Simulation summary

| compound | space group | system | theory | remark | biaxial strain coefficient of the formation energy, (001) plane, tensile strain positive, charge state q = 0 [meV/%] | rate of change of the formation energy with uniaxial-stress tensile strain along [100], q = 0, lowest value over orientations [meV/%] | strain sensitivity of the defect formation energy under [100] uniaxial tensile stress, signed maximum over orientations (q = 0) [meV/%] |
|---|---|---|---|---|---|---|---|
| α-aluminum(III) oxide | R-3c | Zn_Al-Y_Al, most stable geometry for each charge state | DD-r2SCAN | the supercell may bias an open shell's anisotropy; not checked against measurements | -598 | -247 | -183 |